First-principles data

[r²SCAN-D4//ωB97X-D3(BJ)] product-complex minimum on the gas-phase potential energy surface for the protolysis Ir(CH3O)2F4 + CH3OH → Ir(CH3O)3F3 + HF, quartet PES (remark: not checked against measurements; strong spin-orbit coupling is left out): H − H(separated reactants) at 298 K = -66.6 kJ mol⁻¹
[r²SCAN+rVV10] α-cristobalite SiO2(101) with 4.9 single silanols per nm², reaction O-H* + Ge(OEt)4 → O-Ge(OEt)3* + EtOH (first ligand exchange), 1.63 nm² cell (remark: charges from the smooth valence density): Bader charge on the reacting H atom in the transition state = 0.66 e, Bader charge on the reacting Ge atom in the transition state = 2.45 e
[r²SCAN on r²SCAN+rVV10 geometries] fully oxygen-covered TiN(111), with the O adatoms extending the N sublattice and a third of them carrying H, N atom (in C11H24HfN3, which has no bond to the surface; bonded to 2 C and Hf; one of 2 alike) of reacted HfCp(NMe2)3 (turned into C11H24HfN3 (with H from the slab, with no bond to the surface)), coverage 0.62 × 10¹⁴ cm⁻² (remark: an idealized termination; other products may be lower; the hole is probably overscreened in this small cell; a charge-transfer final state, so the main line may lie higher): QTAIM charge of N in the presence of the core hole, including the hole's charge = -1.20 e, ΔN_Bader of the adsorbate (core-hole state minus ground state, overestimates charge transfer) = 0.81
[r²SCAN] zinc-blende BP in F-43m, interstitial Cl, charge +1: minimum principal value of the onsite force-constant tensor Φii of the chlorine atom = 3.3 eV/Å², Cl self-force constant in the principal direction of intermediate stiffness = 17.1 eV/Å², maximum principal value of the onsite force-constant tensor Φii of the chlorine atom = 46.3 eV/Å²
[HSE] HfSiO4 in No. 141, complex formed by Hf-site Ti and Si-site Al, charge +2, spin 3/2, about C1 symmetry, nucleus: Hf with 8 O at 2.05 to 2.31 Å, 4.05 Å from the atom with the most spin (remark: hardly checked against measurements for such a metal; the isotropic part lacks core polarization): smallest-magnitude principal value of the ¹⁷⁷Hf hyperfine tensor = -5.65 MHz, ¹⁷⁷Hf principal hyperfine coupling constant (middle by magnitude) = -6.07 MHz, ¹⁷⁷Hf principal hyperfine coupling constant (largest in magnitude) = -6.47 MHz
[r²SCAN] monoclinic HfO2 in P21/c, Ti on Hf's site next to interstitial N, net spin 1 μB at charge 0 and 0 μB at charge -1 (remark: one charge is never the lowest (negative U); the host also self-traps holes; such energies were too low in their lab check): vertical photoluminescence energy for hole capture at charge -1 = 0.50 eV, vertical hole photoionization energy of the defect in charge state 0 = 3.26 eV
[PBE0-D3(BJ)/SMD//B3LYP-D4 with no outer waters] reaction of [TaO(OH)3(H2O)2] with C5H9NO4 in water to give [Ta(C5H8NO4)(OH)4(H2O)] and H2O, ligand, in any protonation state: L-glutamate (remark: not checked against measurements, and ωB97M-V/SMD's mean absolute error on binding constants is 9.3 log units): logarithmic equilibrium constant log K at 25 °C = 3.6
[RPBE//r²SCAN+rVV10] F-saturated diamond(111) surface with each top C bearing one F, etch step (*C)3CF + F(g) → (*C)2CF2 + *C• (F• breaking the C-C back bond), surface area of 0.88 nm² per cell (remark: not checked against measurements): pre-reaction adsorption energy, negative for a bound state = -0.03 eV
[harmonic transition-state theory on RPBE//rev-vdW-DF2] surface reaction IrCl(CO)3_ads → Ir(CO)3_ads + Cl_ads on Ir(111) with 3.9 × 10¹⁴ cm⁻² of preadsorbed C2H5, in-plane cell area 1.03 nm² (remark: the saddle has no imaginary mode on a rigid slab; may be too fast, as any rise to the separated fragments isn't counted): log10(sr) at 300 °C, with sr the reactive sticking coefficient without blocking by the layer = -10.1
[GGA-PBEsol] N diffusion along the coherent interface of Ir(111) with Ru(0001), matched at 1:1 surface cells, rotated by 0°, Ru strained by 0.5% and 0.5% (remark: the same calculation in r2SCAN missed its lab check; an idealized interface): segregation energy relative to the most stable site in bulk Ir (negative = favourable) = -0.79 eV
[PBEsol on r²SCAN geometries] AlRu in No. 221, vacancy-mediated migration of Sc, initial configuration Sc on Ru site plus V(Ru), ground-state pair has Sc shifted to the Al site (remark: not checked against measurements; an upper bound; activation energies built on it missed their lab check): Em (3D) = 2.28 eV, energy of the highest solute–vacancy exchange transition state above the lowest-energy solute–vacancy pair = 1.65 eV
[r²SCAN + harmonic transition-state theory] Mo2C in Pbcn, S migration by the interstitial mechanism, at rest S takes a site of C and pushes that atom out, in the slowest direction, along [010] (remark: not checked against measurements; the lowest interstitial has a host atom off its site, which may take a high barrier to reach; in the undisturbed crystal it would dissolve less, bind to vacancies more strongly and perhaps move faster; one saddle of the network is mostly a move of host atoms, with an assumed prefactor; most of the impurity would be trapped at vacancies, so a measured diffusivity would be lower; reaching this path from the most stable site may cost more): log10 diffusivity (m²/s, T = 100 °C) = -40.9, log10 diffusivity (m²/s, T = 400 °C) = -25.8, log10 diffusivity (m²/s, T = 800 °C) = -18.8, diffusion activation energy Q (from the slope of the Arrhenius plot at 400 °C) = 2.51 eV, common logarithm of the diffusion frequency factor D₀ in m²/s at 400 °C = -7.0
[B3LYP-D4/C-PCM] first transition state in the aqueous oxidation of the Si-H bond of Si(SiH3)2(OH)-H (a cluster model of silicon) by H2O2 with F⁻, 3 further explicit waters, etchant at 1 mol/L, its parts already together, multistep oxidation; at this point: Si-O forms and H transfer: interatomic distance r(Si-H) for the bond to the departing group = 1.482 angstrom, modulus of the imaginary frequency ωi = 96 cm⁻¹, incipient Si–O bond length = 2.111 angstrom, angle between the incoming and leaving groups at the reaction center = 83 deg
[HSE06 on r²SCAN geometries] amorphous In-Ga-Zn oxide (In:Ga:Zn = 1:4:1), Ga atom (neighbours O at 1.80, 1.86, 1.86 and 1.87 Å; nearest metal Ga at 3.11 Å; 2.56 Å from the defect) at an O vacancy (charge +2; the missing O was bonded to 1 In and 2 Ga; nearest metals Ga at 2.6 Å, In at 2.6 Å, Ga at 2.8 Å, Ga at 3.0 Å and Ga at 3.2 Å) (remark: such values missed their lab check; a learned potential made the glass): nuclear quadrupole coupling constant C_Q of ⁷¹Ga = -12.7 MHz, asymmetry parameter η of the electric field gradient tensor = 0.28
[rev-vdW-DF2//r²SCAN+rVV10] pristine Ni(111) surface, etch step NF3(g) → 2 F (each on 3 Ni) + NF (on 3 Ni) (NF3 breaking its N-F bond), surface area of 0.83 nm² per cell (remark: not checked against measurements): E(TS) − E(adsorbed state) = 0.02 eV, TS energy relative to separated reactants = -0.24 eV, transition-state energy relative to the final state, ETS − EFS = 4.70 eV, effective barrier, defined as the largest rise from any state to a later state = 0.02 eV
[harmonic transition-state theory on RPBE//rev-vdW-DF2] cyclo[CH(O)CHCHCH2CHCH]* + * → cyclo[CH(O)CHCHCHCHCH]* + H* over Rh(100): base-10 logarithm of the forward reaction rate constant in s⁻¹ at 200 °C = 8.0, base-10 logarithm of the forward reaction rate constant in s⁻¹ at 300 °C = 8.9, base-10 logarithm of the forward reaction rate constant in s⁻¹ at 400 °C = 9.6, log10 of the reverse reaction rate per site in s⁻¹ at unit coverages and 300 °C = 4.9
[PBEsol on HSE06 geometries] wurtzite AlN in P63mc, B on Al's site next to Li on Al's site, charge 0, spin 1, about C1 symmetry, nucleus: Al with 4 N at 1.87 to 1.91 Å, 3.03 Å from the atom with the most spin: e²qQ/h of ²⁷Al = 4.73 MHz, integrated spin magnetization in the atom's Voronoi volume = 0.002 electrons
[r²SCAN ΔSCF] h-BN in No. 194, complex formed by H at an interstitial site and B-site Si, at the measured lattice, charge 0, atom: N with 3 B at 1.45 to 1.46 Å, 2.9 Å from the defect (remark: such values missed their lab check): N 1s core-level shift (CLS) referenced to the ideal bulk crystal = 0.12 eV, initial-state N 1s binding-energy shift with respect to the pristine crystal = 0.18 eV, core-hole screening component of the nitrogen 1s XPS chemical shift vs. the defect-free crystal = -0.06 eV
[r²SCAN+rVV10 on rescaled r²SCAN geometries] Ti5Si3 in No. 193, H hopping between interstitial positions (remark: not checked against measurements): activation energy for migration along [001] neglecting zero-point energy = 0.42 eV, diffusion barrier along [001] with r2SCAN zero-point correction = 0.47 eV
[rev-vdW-DF2//r²SCAN+rVV10] H-passivated InN(0001), reaction H* + H* → H2(g) (recombinative desorption) at two neighbouring top atoms (In-H and In-H), H-covered to 0.75 monolayer, 1.30 nm² periodic surface cell (remark: not checked against measurements; its electronic state is in doubt): ΔE(ads. products), pre-desorption reaction energy = 0.42 eV, energy of desorption of the gaseous product = 0.04 eV
[r²SCAN ΔSCF on HSE06 geometries] SiO2 film on Si3N4, N atom (bonded to 3 Si at 1.69 to 1.80 Å; 2.8 Å from the defect's centre; 1.5 Å into the amorphous Si3N4 from the interface) at an N dangling bond (backed by two Si) with Se in place of the N (charge 0; 4.2 Å into the amorphous Si3N4 from the interface) in a stack (remark: atoms' shifts narrowly missed their lab check; one small model of the interface): N 1s core-level shift (CLS) referenced to the same atom in the defect-free cell = -0.27 eV
[r²SCAN] amorphous In-Ga oxide (In:Ga = 1:5), In atom (bonded to 5 O and 1 H; to 6 O without the defect; 2.07 Å from the defect) at an O vacancy holding one H (charge +1; as H on metal; the missing O was bonded to 1 In and 2 Ga; nearest metals Ga at 1.6 Å, In at 2.3 Å, Ga at 2.7 Å, Ga at 2.9 Å and Ga at 3.2 Å) (remark: not checked against measurements; a learned potential made the glass; includes a lasting rearrangement of the glass; without the cell's charged background, about 0.2 eV higher per unit of positive charge; with the core hole its sign may differ): In 1s XPS binding energy shift (initial-state approximation) referenced to the mean of all In sites in the defect-free film = 0.62 eV, In 1s BE shift (initial state only, same atom, defective minus pristine) = 0.81 eV
[HSE06 on r²SCAN geometries] amorphous In-Zn-O with In:Zn = 2:1, O atom (bonded to 2 In and 2 Zn; 3.47 Å from the defect) at interstitial H (charge -1; as a hydroxyl; nearest metals In at 2.2 Å, In at 2.5 Å, Zn at 2.5 Å, In at 2.9 Å and Zn at 3.2 Å) (remark: such values missed their lab check; a learned potential made the glass; it may ionize in a larger cell; metals trap two of the electrons, and in HSE06 such forms are almost never as stable as charge +1; the sign means little, as η is near 1): ¹⁷O QCC (C_Q) = 2.98 MHz
[r²SCAN on r²SCAN+rVV10 geometries] W(110), with half a layer of O in threefold hollows (2×1), surface W atom (bonded to 2 O and 10 W, and to O and Ru of the adsorbate; 1.0 Å below the adsorbate-free surface's top heavy atom; W-O 1.98 to 2.17 Å, W-W 2.76 to 3.37 Å, W-adsorbate O 2.13 Å, W-adsorbate Ru 2.59 Å) beside reacted RuO4 (split into O2Ru (on W) and 2 × O (on W)), coverage 0.88 per nm² (remark: other products may be lower): ground-state q_Bader(W) = 1.06 e, QTAIM charge of W in the presence of the core hole, including the hole's charge = 0.53 e
[HSE06 on r²SCAN geometries] amorphous Ga-Zn-O with Ga:Zn = 2:1, Ga atom (bonded to 4 O; 3.08 Å from the defect) at interstitial H (charge -1; as H on metal; nearest metals Ga at 1.5 Å, Ga at 2.6 Å, Ga at 2.8 Å, Ga at 3.1 Å and Zn at 3.1 Å) (remark: such values missed their lab check; a learned potential made the glass; usually not the lowest form at this charge; includes a lasting rearrangement of the glass): nuclear quadrupole coupling constant C_Q of ⁷¹Ga = -12.9 MHz
[HSE06 (partly with r²SCAN force constants) + T-matrix and Boltzmann transport] zinc-blende GeSi, Si-site Au, ordered host, defect in charge state +1, excluding free-carrier scattering (remark: the same calculation in r2SCAN missed its lab check on dopants that give free carriers; rough, as its electronic state depends on the k-points; the real, disordered material conducts heat much less well; rough, as an atom is too loosely held to be harmonic; the force constants are rough): phonon thermal conductivity at 300 K and a defect density of 1 × 10¹⁷ cm⁻³ = 125 W/m·K, lattice thermal conductivity at 300 K for a defect concentration of 1 × 10¹⁸ cm⁻³ = 101 W/m·K, κL at 300 K with 1 × 10¹⁹ defects/cm³ = 58.3 W/m·K, 300 K lattice thermal conductivity at a defect density of 1E20 cm-3 = 17.0 W/m·K
[r²SCAN+rVV10] hydroxylated m-ZrO2(-111) slab with 4.5 bridge-bonded OH per nm² of surface, surface Zr atom (bonded to 7 O and H; 1.7 Å below the adsorbate-free surface's top heavy atom) beside intact adsorbed trisilylamine, coverage 0.75 × 10¹⁴ cm⁻²: min. Zr-O bond distance = 2.03 angstrom, Zr-O bond length (max) = 2.33 angstrom, bond length d(Zr-H) = 2.15 angstrom
[PBE0-D3(BJ)//ωB97X-D3(BJ)] gas-phase oxidative addition WCp2 + N2H4 → W(NH2)2Cp2 (remark: the same calculation in ωB97M-V missed its lab check on transition metals' reaction enthalpies; strong spin-orbit coupling is left out): enthalpy of reaction at 298 K = -235.9 kJ mol⁻¹
[r²SCAN] amorphous In-Ga-Zn oxide (In:Ga:Zn = 3:1:2), In atom (bonded to 6 O; 3.75 Å from the defect) at an O vacancy holding two H (charge 0; as two H on metals; the missing O was bonded to 2 In, 1 Ga and 1 Zn; nearest metals In at 2.0 Å, In at 2.2 Å, Ga at 2.3 Å, Zn at 2.8 Å and Ga at 3.3 Å) (remark: not checked against measurements; a learned potential made the glass; includes a lasting rearrangement of the glass; with the core hole its sign may differ): In 1s XPS binding energy shift (initial-state approximation) referenced to the mean of all In sites in the defect-free film = -0.15 eV, In 1s BE shift (initial state only, same atom, defective minus pristine) = 0.07 eV
[optB86b-vdW on r²SCAN geometries] ScAl3 in No. 221, vacancy-mediated migration of Zr, Zr on an Al site next to an Al vacancy, the lowest-energy complex having Zr shifted to Sc's site, μ limits set by elemental references or spontaneous vacancies, other phases excluded (remark: the same calculation in r2SCAN missed its lab check; an upper bound; diffusion in real samples may be far faster): activation energy for diffusion including vacancy formation in the aluminum-rich limit = 2.40 eV, activation energy for diffusion including vacancy formation in the scandium-rich limit = 1.76 eV
[r²SCAN] Zn2SnO4 (P4122) with W on 3.12% of the Zn sites (7.7×10²⁰ cm⁻³), periodic array of neutral dopants, site beside 6 O, at the undoped r2SCAN lattice, site symmetry 2, no spin-orbit coupling (remark: the same calculation in HSE06 missed its lab check): computed Δ(EC − EV) on doping for the host-like band edges = -0.013 eV
[harmonic transition-state theory on RPBE//rev-vdW-DF2] reaction Mo(CH2CHCH2)Cp(CO)2* → Mo(cyclo[CCHCHCHCH])(CH2CHCH2)(CO)2* + H* on Mo(321) precovered with 6.6 CO per nm², in-plane cell area 1.67 nm² (remark: an adsorbate's ring lies on the surface, and has nearly left its metal; the barrier may be far too high, as the path may not begin at the reactant's lowest pose; the barrier may be too low, as DFT didn't follow the whole path; may be too fast, as any rise to the separated fragments isn't counted): base-10 logarithm of the forward reaction rate constant in s⁻¹ at 200 °C = -1.3, base-10 logarithm of the forward reaction rate constant in s⁻¹ at 300 °C = 1.4, base-10 logarithm of the forward reaction rate constant in s⁻¹ at 400 °C = 3.3